First-principles data

crystal & symmetry & system & functional & remark & result \\
\hline
a-In-Zn-O (cation ratio In:Zn = 1:5) & - & Zn atom (neighbours O at 1.93, 2.02 and 2.02 Å; H at 1.67 Å; nearest metal Zn at 2.70 Å; 1.67 Å from the defect) at an O vacancy holding one H (charge 0; as H on metal; the missing O was bonded to 2 In and 1 Zn; nearest metals Zn at 2.0 Å, In at 2.1 Å, In at 2.6 Å, Zn at 2.8 Å and Zn at 3.0 Å) & DFT (r2SCAN) & a learned potential made the glass; it may ionize in a larger cell; this form is never the stable one in HSE06 & local s spin magnetization inside the PAW sphere 0.020 electrons; p-orbital spin population in the atom's PAW sphere 0.023 electrons; on-site d spin population (PAW sphere) 0.006 electrons \\
cubic BAs & F$\bar{4}$3m, No. 216 & point defect Cr$_\text{B}$, N↑ − N↓ equivalent to 3 μB at q = 0 and 4 μB at q = -1 & hybrid DFT (HSE06) & the carrier changes its orbital on the way; such barriers missed their lab check, and real ones can be far lower & Marcus barrier for electron capture in charge state 0 0.44 eV; hole capture barrier from Marcus theory (initial charge state -1) 1.40 eV \\
CaF$_2$ & Fm$\bar{3}$m, No. 225 & Ti$_\text{i}$ diffusion, path: the lowest for long-range travel, charge +2 & DFT (r2SCAN) & the supercell may bias an open shell's anisotropy; not checked against measurements & lowest slope of migration energy vs. tensile biaxial strain in the (001) plane among hop orientations -139 meV/%; highest slope of migration energy vs. tensile biaxial strain in the (001) plane among hop orientations -52 meV/%; smallest signed change in migration barrier per unit tensile strain over all orientations, uniaxial stress along [110] -104 meV/%; max. dE_m/dε over orientations (uniaxial stress ∥ [110], tensile ε > 0) 59 meV/% \\
a-In-Zn-O (cation ratio In:Zn = 1:3) & - & Zn atom (bonded to 4 O; 2.98 Å from the defect) at an O vacancy (charge 0; the missing O was bonded to 2 In and 2 Zn; nearest metals In at 1.5 Å, In at 2.0 Å, Zn at 2.5 Å, Zn at 2.9 Å and Zn at 3.0 Å) & HSE06 on r²SCAN geometries & such values missed their lab check; a learned potential made the glass; includes a lasting rearrangement of the glass & ⁶⁷Zn NMR quadrupolar coupling parameter C_Q 25.2 MHz \\
reaction RhCp(CO)2* + O* → RhCp(CO)* + CO2* on Rh(100) & - & - & r²SCAN+rVV10//rev-vdW-DF2 & this method puts whole depositions too far uphill; an adsorbate's ring lies on the surface, and has nearly left its metal; a ligand is bound by another atom than usual & reaction energy at infinite separation of the adsorbed species 0.18 eV \\
bare (110)-oriented RuAl surface & - & ordered monolayer of the carboxylic acid C5H10O2 (R-COOH → RCOO* + ½ H2, R = butyl) & BEEF-vdW on rev-vdW-DF2 geometries & not checked against measurements; r2SCAN+rVV10's magnetism here may be an artefact; a small difference, which magnifies errors & ΔE$_{rxn}$ per additional molecule for a coverage change from 3.19 to 3.99 nm⁻² (exothermic if negative) -1.1 eV; ΔE$_{rxn}$ per additional molecule for a coverage change from 3.99 to 5.32 nm⁻² (exothermic if negative) -0.8 eV \\
NiF$_2$ surface with (110) orientation & - & reaction Ni* + 2 F* + 2 Ga(NMe2)3(g) → Ni vacancy + Ni(NMe2)2(g) + 2 GaF(NMe2)2(g) at a top Ni atom (originally bonded to 5 F), cell area 1.20 nm² & r²SCAN+rVV10 & this method missed its lab check on which materials etch; its electronic state is in doubt & overall ΔE per removed atom 4.73 eV \\
bare (110)-oriented RuO$_2$ surface & - & ordered monolayer of the thiol C4H10S (R-SH → RS* + H*, R = butyl, H* on a surface anion), 5.1 molecules per square nanometre, with 2 in the computational cell & rev-vdW-DF2 & not checked against measurements; r2SCAN+rVV10's magnetism here may be an artefact & work function of the bare surface 5.68 eV \\
breakup of surface-bound Mo(CH$_2$CHCH$_2$)$_4$ into adsorbed Mo(CH$_2$CHCH$_2$)$_3$ and CH$_2$CHCH$_2$ fragments on the (110) face of molybdenum already carrying 9.1 NH per square nanometer & - & A = 1.75 nm² & harmonic transition-state theory on RPBE//rev-vdW-DF2 & the layer rearranges into a higher form than its reference, and a lower one may exist; the layer has a lower arrangement that the search missed; may be too fast, as any rise to the separated fragments isn't counted; the reactant is unbound in this method, so this means little & log10 of the forward rate coefficient in s⁻¹ at 200 °C 5.6; log10 of the forward rate coefficient in s⁻¹ at 300 °C 7.0; log10 of the forward rate coefficient in s⁻¹ at 400 °C 8.0 \\
hydroxylated (1$\bar{1}$02) surface of α-Al$_2$O$_3$ with OH coverages of 4.1 nm⁻² (terminal) and 4.1 nm⁻² (bridging) & - & S atom (in C2H5S; bonded to C, and to Al of the surface; accepting 2 H bonds from O) of reacted EtSH (split into C2H5S (on Al) and H (on O)), adsorbate coverage of 0.82 per nm² & PBEsol ΔSCF on r²SCAN+rVV10 geometries & its lab check passed, but had no case like this; other products may be lower & BE(S 2p3/2) relative to E$_{vac}$ of the surface prior to adsorption (single-line experimental calibration) 166.88 eV \\
amorphous In-Ga-Zn oxide (In:Ga:Zn = 1:3:6) & - & O atom (neighbours Zn at 1.90 Å (which has 3 O), Zn at 1.97 Å (4 O), Zn at 2.02 Å (4 O), Zn at 2.05 Å (4 O); 2.74 Å from the defect) at an O vacancy (charge +2; the missing O was bonded to 1 Ga and 3 Zn; nearest metals Zn at 2.3 Å, Zn at 2.5 Å, Zn at 2.6 Å, Ga at 2.8 Å and Zn at 3.2 Å) & r²SCAN with a full core hole & such values missed their lab check; a learned potential made the glass; includes a lasting rearrangement of the glass & ΔE$_{onset}$ (O K-edge XAS, relative to the same atom without the defect) 0.17 eV; O K-edge XANES centroid shift (same atom, with defect minus without) -0.09 eV \\
Pt(111)/amorphous ZrO$_2$/Pt(111) stack & - & O atom (bonded to 3 Zr at 2.10 to 2.17 Å; 3.0 Å into the amorphous ZrO2 from the electrode's outer plane) in a stack & LAK ΔSCF on r²SCAN geometries & atoms' shifts narrowly missed their lab check; one small model of the interface; the oxide's binding energies are probably too high & O 1s XPS peak position in binding energy (E$_F$ = 0, calibrated to one measured peak) 529.36 eV \\
Al$_3$O$_3$N in the amorphous state & - & reaction Al-N + H2 → Al-H + H-N of one molecule with one Al-N bond, d(Al–N) = 1.93 Å at one site picked for a low product energy, attacked Al coordination 2 O + 2 N, leaving N coordination 4 Al, ∠ to bond 100°, 107°, 107° & PBE0-D3(BJ) on r²SCAN+rVV10 geometries & not checked against measurements; a learned potential made the glass; other bonds change too; the search is unsure in glasses with a metal & energy of the pre-reaction complex relative to the gas-phase molecule and the bare glass 1.16 eV \\
LaCl$_3$ surface with (10$\bar{1}$0) orientation & - & reaction La(OCH3)* + Cl* + CH3OH(g) → La(OCH3)2* + HCl(g) at a top La atom (originally bonded to 8 Cl), cell area 1.96 nm² & rev-vdW-DF2//r²SCAN+rVV10 & not checked against measurements & ΔE of ligand uptake 0.41 eV \\
reaction of adsorbed Ni(CH$_2$CHCH$_2$)$_2$ with adsorbed H to give adsorbed Ni(CH$_2$CHCH$_2$) and adsorbed CH$_3$CHCH$_2$ on Ni-terminated δ-Ni$_2$Si(100), indexed with b < a < c & - & - & r²SCAN+rVV10//rev-vdW-DF2 & the same calculation in rev-vdW-DF2 missed its lab check; the barrier may be far too high, as the path may not begin at the reactant's lowest pose & ΔE‡ from the separately adsorbed reactants 0.91 eV \\
tetragonal (P42/nmc) phase of ZrO$_2$ with cation-site Al on 3.12% of cation sites and anion-site H on 1.56% of anion sites & - & fully relaxed, single Zr$_{31}$AlO$_{63}$H SQS & DFT (LDA) & the same calculation in r2SCAN+rVV10 missed its lab check & one third of the trace of the static dielectric tensor at fixed strain 36.9; lowest eigenvalue of the clamped static dielectric tensor 21.9; ε$_2$^S (static, ε$_1$^S ≤ ε$_2$^S ≤ ε$_3$^S, principal values) 43.7; highest principal static k value at fixed strain 45.0 \\
ZnO & - & Si$_\text{Zn}$–Ag$_\text{Zn}$ complex, charge +2, C1 symmetry, local vibrational mode: the 2nd highest of 4 & DFT (r2SCAN) & its lab check passed, but had no case like this & change in harmonic wavenumber when the defect's silicon-28 atom is replaced by silicon-30 -12.0 cm⁻¹; ¹⁶O → ¹⁸O isotope shift of the harmonic frequency for an O atom 1.67 Å from the defect Si atom -14.3 cm⁻¹ \\
4H-SiC & P6$_3$mc, No. 186 & point defect Ir$_\text{i}$, 4H polytype, charge +2, spin 1/2, about Cs symmetry, nucleus: C with 4 Si at 1.86 to 2.04 Å and 1 Ir at 2.22 Å, 2.22 Å from the atom with the most spin & PBEsol on HSE06 geometries & this charge is never the stable one; sensitive to the k-mesh & isotropic ¹³C hyperfine coupling constant 23.7 MHz; dipolar ¹³C hyperfine coupling constant T (A∥ = a$_{iso}$ + 2T) 5.56 MHz; ∫(ρ↑ − ρ↓) dV over the atom's Voronoi cell 0.062 electrons \\
a-In-Zn-O (cation ratio In:Zn = 5:1) & - & O atom (bonded to 3 In at 2.05 to 2.10 Å), no defects, quench #7 & LAK on r²SCAN geometries & such values missed their lab check; a learned potential made the glass & C_Q(¹⁷O) 4.30 MHz \\
InGaZnO$_4$ in the amorphous state & - & O atom (bonded to 3 In and 1 Zn; 2.77 Å from the defect) at an O vacancy (charge +2; the missing O was bonded to 1 In and 2 Zn; nearest metals Zn at 2.0 Å, In at 2.2 Å, Zn at 2.4 Å, Ga at 2.7 Å and Ga at 2.7 Å) & HSE06 on r²SCAN geometries & such values missed their lab check; a learned potential made the glass & C_Q(¹⁷O) 4.12 MHz \\
a-In-Ga-O (cation ratio In:Ga = 1:2) & - & O atom (bonded to 3 Ga; 3.18 Å from the defect) at an O vacancy (charge 0; the missing O was bonded to 2 In and 1 Ga; nearest metals Ga at 1.4 Å, In at 2.1 Å, In at 2.5 Å, Ga at 2.9 Å and Ga at 3.3 Å) & DFT (r2SCAN) & not checked against measurements; a learned potential made the glass; with the core hole its sign may differ & initial-state O 1s core-level binding energy shift relative to the O average in the defect-free film 0.35 eV; initial-state chemical shift of the O 1s XPS binding energy from the same atom's defect-free value 0.12 eV \\
TaSi$_2$(10$\bar{1}$2) surface reaction TaI$_5$* → TaI$_4$* + I* (Si-terminated slab, 11.8 at./nm² of preadsorbed Si) & - & A = 1.53 nm² & harmonic transition-state theory on optB88-vdW//rev-vdW-DF2 & the same calculation in rev-vdW-DF2 missed its lab check on clean surfaces' barriers; an adsorbed state may be short-lived; the saddle has no imaginary mode on a rigid slab; may be too fast, as any rise to the separated fragments isn't counted & log10 of the forward rate coefficient in s⁻¹ at 200 °C 12.0; log10 of the forward rate coefficient in s⁻¹ at 300 °C 12.1; log10 of the forward rate coefficient in s⁻¹ at 400 °C 12.1 \\
Mg substituting for Co at the coincidence interface of Si-terminated CoSi2(111) with two sheets of graphene & - & most stable site, one solute atom per 1.10 nm², matched at 3:7 surface cells, rotated by 10.9°, graphene strained by 0.1% and 0.1% & r²SCAN+rVV10 & an idealized interface, with no sites tried inside the graphene & smallest Mg-C spacing around the Mg solute 2.40 Å; smallest Mg-Si spacing around the Mg solute 2.62 Å; smallest Mg-Co spacing around the Mg solute 2.82 Å; q$_{Bader}$ of the Mg solute 1.63 e; Voronoi atomic volume of segregated Mg 17.2 Å3 \\
AlN & - & V$_\text{N}$–Si$_\text{Al}$ complex, N↑ − N↓ equivalent to 0 μB at q = 0 and 1 μB at q = -1 & DD-r²SCAN & a lower electronic state was found; such values missed their lab check & relaxation energy in charge state 0, from the equilibrium geometry of charge state -1 0.85 eV; Huang-Rhys parameter for charge state 0, from the relaxed geometry of charge state -1 16; effective phonon energy at charge 0, 0/-1 configuration coordinate 46 meV; relaxation energy in charge state -1, from the equilibrium geometry of charge state 0 0.84 eV; Huang-Rhys parameter for charge state -1, from the relaxed geometry of charge state 0 15; effective phonon energy at charge -1, 0/-1 configuration coordinate 48 meV \\
aqueous cleavage of the Si-H bond of Si-H on the dimer of a nine-atom cage cut from Si(100) and capped with H (a cluster model of silicon) by F⁻ with NH4⁺ & - & extra explicit H2O: 3, etchant: 1 mol/L, preassociated, mechanism: associative & LC-ωPBE-D3(BJ)/SMD//B3LYP-D4 & this method missed its lab check & Gibbs free energy of activation ΔG‡ at 25 °C for the greatest climb from the reactants or any previously reached minimum 126.4 kJ/mol; base-10 logarithm of the per-bond Eyring rate in s⁻¹ at 25 °C and a pre-associated etchant concentration of 1 mol L⁻¹ -9.3 \\
the reaction Ir(acac)3* → Ir(acac)2* + acac* on Ir(111) precovered with 3.1 C2H5 per nm² & - & 1.61 nm² cell, acac: acetylacetonate & optB88-vdW//rev-vdW-DF2 & the same calculation in rev-vdW-DF2 missed its lab check on clean surfaces' barriers; any barrier to entering the layer is left out; DFT didn't follow the whole path & TS energy vs. gas-phase reactant 0.00 eV \\
AlSb & F$\bar{4}$3m, No. 216 & S substituting for Sb at the Sb core of a 30° Shockley partial, Burgers vector 1/6⟨112⟩, line along ⟨110⟩, glide plane (111), core structure: glide set, with its core atoms paired along the line, one defect per 17.5 Å of line & HSE06 on r²SCAN geometries & the same calculation in r2SCAN missed its lab check in Si; includes the potential of a charged line, which depends on the cell & segregation energy to the dislocation with E$_F$ at VBM + 0.14 eV, sign chosen so that positive means attraction 0.27 eV; segregation energy to the dislocation with E$_F$ at VBM + 1.01 eV, sign chosen so that positive means attraction 1.73 eV \\
amorphous 1:2:1 indium-gallium-zinc oxide & - & random O atom, defect-free & r²SCAN with half a core hole & such values missed their lab check; a learned potential made the glass & O K-edge XAS centroid (528–548 eV, 1 eV broadening, calibrated to the measured ZnO peak), averaged over the 7 sites bonded to 2 In and 1 Ga 538.84 eV; center of gravity of the O K-edge absorption from 528 to 548 eV (mean of the 6 sites coordinated to 2 In, 1 Ga and 1 Zn, with 1 eV broadening, energy scale calibrated to the measured ZnO peak) 538.89 eV; O K-edge XAS centroid (528–548 eV, 1 eV broadening, calibrated to the measured ZnO peak), averaged over the 14 sites bonded to 1 In and 2 Ga 539.01 eV; center of gravity of the O K-edge absorption from 528 to 548 eV (mean of the 4 sites coordinated to 1 In, 2 Ga and 1 Zn, with 1 eV broadening, energy scale calibrated to the measured ZnO peak) 539.18 eV; center of gravity of the O K-edge absorption from 528 to 548 eV (mean of the 8 sites coordinated to 1 In, 1 Ga and 1 Zn, with 1 eV broadening, energy scale calibrated to the measured ZnO peak) 538.76 eV; center of gravity of the O K-edge absorption from 528 to 548 eV (mean of the 4 sites coordinated to 1 In, 1 Ga and 2 Zn, with 1 eV broadening, energy scale calibrated to the measured ZnO peak) 538.84 eV \\
OH-terminated α-cristobalite SiO$_2$(101) with 4.9 single Si-OH groups per nm² & - & band of the bend of OH bonded to Si (mixed with the C-C stretch of CH3 bonded to C; rock of CH3 bonded to C; 2 modes per cell) at the reacting site after the step O-SiMe3* + AlMe2(OiPr) → O-AlMe(OiPr)* + SiMe4 (earlier: SiMe3(NMe2) binds at O-H and loses NMe2 as HNMe2), simulation cell of 1.6 nm² & DFT (PBEsol) & such values missed their lab check in r2SCAN+rVV10; the product may have lower forms & ω$_{harm}$ (intensity-weighted mean) 1146 cm⁻¹ \\
single interstitial Rh atom in a-Hf$_2$Si$_2$O$_5$N$_2$ & - & charge +1, Fermi level at the gap centre, ⟨lowest-energy site⟩ averaged over the simulation cells & DD-PBE0 on r²SCAN geometries & not checked against measurements; a learned potential made the glass & solution energy relative to an isolated Rh atom -2.82 eV \\
W & Im$\bar{3}$m, No. 229 & ordered alloy with Mg substituting for 1 of 16 W atoms, uncharged W$_{15}$Mg ordered cell, symmetry Pm-3m, pulled along [100] under uniaxial stress & RPBE & - & true axial stress σ$_t$ under 1% tensile strain 3.25 GPa; true axial stress σ$_t$ under 2.5% tensile strain 7.76 GPa; true axial stress σ$_t$ under 5% tensile strain 14.2 GPa; true axial stress σ$_t$ under 7.5% tensile strain 19.0 GPa; true axial stress σ$_t$ under 10% tensile strain 21.8 GPa; true axial stress σ$_t$ under 12.5% tensile strain 23.2 GPa \\
monoclinic ZrO$_2$ & P2$_1$/c, No. 14 & Sc$_\text{Zr}$–Ge$_\text{Zr}$ complex, charge 0, spin 1/2, about C1 symmetry, nucleus: Zr with 7 O at 2.04 to 2.33 Å, 2.17 Å from the atom with the most spin & DD-PBE0 on HSE06 geometries & a lower, rearranged state exists; the isotropic part is numerically unsure by about 3 MHz; the isotropic part lacks core polarization & ⁹¹Zr isotropic hyperfine coupling constant 12.5 MHz \\